Crystal	Symmetry	Case	Method	Result
Ir5MoV4	No. 123	-	optB88-vdW	DOS near E_F (about ±0.2 eV) 1.025 states/eV per atom
C15 Co2Nb	-	-3.6% uniaxial strain along [111], other dimensions held	r2SCAN-L	DOS near E_F (about ±0.2 eV) 1.517 states/eV per atom; energy relative to the unstrained structure 24.94 meV atom⁻¹; uniaxial stress (+ tensile, − compressive) -17.63 GPa
Ni5Pd2Fe2	No. 12	-	DFT-HSE06	DOS near E_F (about ±0.2 eV) 0.324 states/eV per atom; spin polarisation near the Fermi level -37.48 %; max. atomic spin moment m_s 3.460 μB
Zr2GeC MAX phase	-	-	DFT (LDA)	DOS near E_F (about ±0.2 eV) 0.350 states/eV per atom
Al5RhTa	No. 123	-	DFT-r2SCAN	DOS near E_F (about ±0.2 eV) 0.419 states/eV per atom; isotropic shear modulus μ (Hill approximation) 73.17 GPa; Young's modulus (Voigt–Reuss–Hill average) 187.0 GPa; elastic constant C11 241.6 GPa; elastic constant C12 68.79 GPa; elastic constant C13 97.23 GPa
RuZrTi2N4	No. 187	on the lattice of Ti2MoRuN4	r2SCAN-L	DOS near E_F (about ±0.2 eV) 0.620 states/eV per atom
Pt6MnCr	No. 123	+1% biaxial strain in the (110) plane	r2SCAN-L	DOS near E_F (about ±0.2 eV) 1.146 states/eV per atom; spin polarisation near the Fermi level 41.44 %; max. atomic spin moment m_s 3.957 μB
Ti2HfS4Se2	Cm	at 8 GPa	r2SCAN+D3(BJ)	DOS near E_F (about ±0.2 eV) 0.138 states/eV per atom
La5Sb4As	No. 71	-	DFT-PBEsol	DOS near E_F (about ±0.2 eV) 0.154 states/eV per atom
AgCuPd2La2Ca2	No. 8	at 0.5 GPa	DFT-HSE06	DOS near E_F (about ±0.2 eV) 0.562 states/eV per atom
Mg4Pd2Y3	No. 12	on the lattice of Y3Pd2Zn4	DFT-r2SCAN	DOS near E_F (about ±0.2 eV) 0.730 states/eV per atom
AgZr2Hf	No. 123	+2% biaxial strain in the (110) plane, other dimensions held	OFR2	DOS near E_F (about ±0.2 eV) 0.857 states/eV per atom; Fermi-surface average of v_F 2.617 10⁵ m/s; energy relative to the unstrained structure 11.56 meV atom⁻¹; mean in-plane stress (negative in compression) 4.421 GPa
Pd3Ni4	No. 139	on the lattice of Ni4Ag3	DFT-HSE06	DOS near E_F (about ±0.2 eV) 0.405 states/eV per atom; spin polarisation near the Fermi level -46.77 %; max. atomic spin moment m_s 1.096 μB
TiPtTe4	P2/m	at 1 GPa	LAK	DOS near E_F (about ±0.2 eV) 0.482 states/eV per atom
NbHfSe2Te2	No. 156	-	r2SCAN+rVV10	DOS near E_F (about ±0.2 eV) 0.517 states/eV per atom
PtNbSe3Te	No. 8	-	r2SCAN+D3(BJ)	DOS near E_F (about ±0.2 eV) 0.532 states/eV per atom